DFT results

Formula	Space group	Case	Functional	Remark	Result
(010) AlHfNTi<sub>2</sub> surface	Cmcm	-	DFT-r2SCAN	on (010), next to Hf and Ti	energy of H2O's fragments side by side in r2SCAN -3.66 eV
MgBe7Cd8Sn16P32	P-4	(110) surface	DFT-r2SCAN	-	surface energy 0.80 J/m²
KO<sub>2</sub>Sb	C2/c	-	DFT-HSE06	-	calculated band gap 2.93 eV
LuNaO<sub>6</sub>Ti<sub>2</sub>	Pmn2<sub>1</sub>	point defect V<sub>O</sub><sup>0</sup>, O-rich	DFT-r2SCAN	-	defect formation energy 5.54 eV
Ag<sub>4</sub>CdGe<sub>2</sub>S<sub>7</sub>	Cc	-	r2SCAN+rVV10	-	density 4.88 g/cm³; energy above competing phases 6 meV/atom; cohesive energy 3.47 eV/atom
(211) Cu<sub>4</sub>Ge<sub>2</sub>Y surface	P4<sub>2</sub>/mnm	-	DFT-r2SCAN	on (211), O next to Y, H to Ge and Y	barrier to splitting adsorbed H2O in r2SCAN 0.71 eV; transition-state energy for splitting H2O in r2SCAN -0.374 eV
(100) Al<sub>27</sub>As<sub>17</sub>Cu<sub>9</sub>PSe<sub>18</sub> surface	Pmm2	-	DFT-r2SCAN	-	ionization potential 4.82 eV
Al<sub>2</sub>LaPt<sub>3</sub>	P6/mmm	-	DFT-r2SCAN	-	density 11.87 g/cm³; energy above competing phases 0 meV/atom; cohesive energy 5.88 eV/atom; states at Fermi level 0.31 per eV per atom
(111) PuTl<sub>7</sub> surface	Fm-3m	-	DFT-r2SCAN	on the PuTl3 side of (111), C next to Pu, H to Pu and Tl	barrier to splitting adsorbed CH4 in r2SCAN 1.55 eV; barrier to splitting gaseous CH4 in r2SCAN 1.317 eV; energy of CH4's fragments side by side in r2SCAN 0.93 eV; transition-state energy for splitting CH4 in r2SCAN 1.32 eV
InSbTe<sub>2</sub>	R-3m	-	r2SCAN+rVV10	-	energy of formation -0.20 eV per atom
PbBi2Se4	R-3m	scheme: MBD-FI, parts: layers	HSE06+MBD-FI (on r2SCAN+rVV10's structures)	-	exfoliation energy in HSE06+MBD-FI 11.8 meV/Å²
Y2CuS	Cmcm	neutral Cu vacancy	DFT-r2SCAN	-	change of the net moment by a vacancy 0.00 μB